Simulation summary

Calculations on the reaction Mo(CH2CHCH2)Cp(CO)2* → Mo(CH2CHCH2)Cp(CO)* + CO* on Mo(321) precovered with 10.8 H per nm² (supercell area of 1.67 nm²) with rev-vdW-DF2 (remark: the saddle has no imaginary mode on a rigid slab) yield a d(Mo–C) at the transition state for the bond being cleaved of 2.44 Å, a net adsorbate charge at the transition state from Bader analysis of -2.21 e and a ZPVE correction to the forward barrier height of 0.06 eV.